Simulation summary

Formula  Theory  Remark  Result
amorphous FeCoB (atomic ratio Fe:Co:B = 44:34:22)  r²SCAN  a learned potential made the glass  mass density 7.719 g/cc; average CN 12.2; mean bond distance 2.434 Å; formation energy -0.000915 eV atom⁻¹
amorphous Si–Ca–O–N (32.9 at.% Si, 8.2 at.% Ca, 28.2 at.% O and 30.6 at.% N)  r²SCAN  a learned potential made the glass  ε(0) 8.86
amorphous As34S66  r2SCAN with HSE06's shift  a learned potential made the glass  index of refraction at 1550 nm 2.396
amorphous Ta₁₇.₈La₁₅.₁O₆₇.₁  r²SCAN  a learned potential made the glass  ε(0) 20.6
amorphous Si₂₆.₁P₄.₂Ge₂.₃O₆₇.₄  r²SCAN  a learned potential made the glass  ε(0) 3.93
amorphous FeCoB (atomic ratio Fe:Co:B = 48:39:13)  r²SCAN  a learned potential made the glass  mass density 7.903 g/cc; average CN 12.4; mean bond distance 2.492 Å; formation energy 0.0319 eV atom⁻¹
amorphous Zn₂₄.₁In₉.₉Sn₉O₅₇  r²SCAN  a learned potential made the glass  ε(0) 14.6
amorphous GeTeSe (atomic ratio Ge:Te:Se = 33:33:34)  r2SCAN+rVV10  a learned potential made the glass  mass density 4.805 g/cc; E-modulus 19.6 GPa; average CN 2.68; mean bond distance 2.519 Å; formation energy -0.0702 eV atom⁻¹